{"formula": "amorphous Si3N4 with 4.3 NH2 and 4.3 NH per nm²", "case": "reaction Ru(tmm)(CO)3 → Ru(tmm)(CO)2* + CO (Ru(tmm)(CO)3 = tricarbonyl(trimethylenemethane)ruthenium) at a full inhibitor layer of butylamine (bound by BuNH2 → C4H11N*; 1.7 per nm²), less one molecule per cell,, 1.16 nm² cell", "xc": "r2SCAN+rVV10", "remark": "an unconfirmed saddle; one patch of a glass that a learned potential made; other bonds change too; the slab has a lower form", "Bader charge of the reacting N atom at the transition state [e]": -1.52, "Bader charge of the reacting Ru atom at the transition state [e]": 0.89, "Bader charge of the reacting C atom at the transition state [e]": 1.09}
{"formula": "otherwise clean AlN(11-20) surface", "case": "reaction H* + H* → H2(g) (recombinative desorption) at two bonded surface atoms (Al-H and N-H), 1.07 nm² surface cell", "xc": "r2SCAN+rVV10", "Bader charge of the reacting N atom at the transition state [e]": -2.26, "Bader charge of the reacting Al atom at the transition state [e]": 2.48}
{"formula": "GaN(000-1) with adsorbed H", "case": "reaction GaH(g) + H* → GaH2* (insertion in a surface bond) at a surface N atom, fractional H surface coverage 0.75, slab supercell with 1.05 nm² surface area per side", "xc": "r2SCAN+rVV10", "Bader charge of the reacting N atom at the transition state [e]": -1.55, "Bader charge of the reacting H atom at the transition state [e]": -0.01, "Bader charge of the reacting Ga atom at the transition state [e]": 0.86}
{"formula": "clean Ru(0001) surface", "case": "reaction [C6H17N2Si]* + RuCp2 → C5H5* + [C6H17N2Si]Ru(C5H5)* (RuCp2 = bis(cyclopentadienyl)ruthenium) at a full inhibitor layer of bis(dimethylamino)dimethylsilane (bound by SiMe2(NMe2)2 → SiC6H17N2* + ½ H2; 1.9 per nm²), 1.57 nm² supercell", "xc": "r2SCAN+rVV10", "remark": "an unconfirmed saddle", "Bader charge of the reacting N atom at the transition state [e]": -1.48}
{"formula": "clean Mo(110) surface", "case": "reaction Mo(NMe2)4 → Mo(NMe2)3* + NMe2* (Mo(NMe2)4 = tetrakis(dimethylamido)molybdenum) at a full inhibitor layer of acetic acid (bound by AcOH → C2H3O* + O* + ½ H2; 3.9 per nm²), 1.54 nm² supercell", "xc": "r2SCAN+rVV10", "remark": "the inhibitors move aside, over an unknown barrier", "Bader charge of the reacting N atom at the transition state [e]": -1.19}